| compound | symmetry | case | functional | result |
|---|---|---|---|---|
| BiAuO$_{3}$ (0 1 0) | Ama2, No. 40 | thickness t = 6.6 Å | DFT-LDA | calculated energy gap 1.0 eV |
| δ3-molybdenum mononitride | - | In replacing Mo (site 1 of 2), 1 in every 16 substituted | DFT (PBE) | density of states N(E) averaged over approximately E$_{F}$ ± 0.4 eV 0.403 states/eV per atom |
| W$_{2}$Mo (10$\bar{1}$0) | P$\bar{3}$m1, No. 164 | thickness t = 15.4 Å | DFT-LDA | density of states N(E) averaged over approximately E$_{F}$ ± 0.2 eV 0.598 states/eV per atom |
| NbMo | Pm-3m | - | DFT (PBEsol) | density of states N(E) averaged over approximately E$_{F}$ ± 0.2 eV 0.583 states/eV per atom; ⟨v$_{F}$⟩ 8.414 10⁵ m/s |
| Cd$_{3}$ZnS$_{3}$Se | P3m1, No. 156 | neutral antisite Se on the S sublattice (site 2 of 3), 32-atom cell, chemical potentials of the pure elements | PET-OMAD-S (machine-learned potential) | E$_{form}$ 0.2 eV |
| NaCl-type caesium chloride | - | Te replacing Cl, 1 in every 16 substituted | revPBE+D3(BJ) | net spin magnetisation per cell 1 μ_B; maximum spin magnetic moment on a single atom 0.962 μ_B |
| germanium(II) selenide | - | C replacing Ge in a sheet, +0.75% in-plane biaxial strain, 1 in 16 substituted | DFT (PBE) | electron affinity (EA) 4.3 eV |
| NiTeSe | P3m1, No. 156 | - | revPBE | formation energy per atom -0.1 eV per atom |
| InGaAlAs3 | P3m1 | Si substituting for Al, 25% Si | HSE06 hybrid DFT | calculated maximum gap around the Fermi energy 0.643 eV; calculated ε(lowest unoccupied) − ε(highest occupied) 0.000 eV |
| diantimony triselenide | - | nanosheet | optB88-vdW | electron affinity (EA) 5.1 eV |
| Cd$_{5}$Zn$_{2}$SSe$_{6}$ | R3m, No. 160 | - | PBE+D3(BJ) | calculated maximum gap around the Fermi energy 0.657 eV; calculated ε(lowest unoccupied) − ε(highest occupied) 0.657 eV |
| nitratine (nitrate of soda) | - | neutral native N interstitial, simulation box of 30 atoms | r2SCAN meta-GGA | calculated maximum gap around the Fermi energy 1.384 eV; calculated ε(lowest unoccupied) − ε(highest occupied) 1.335 eV |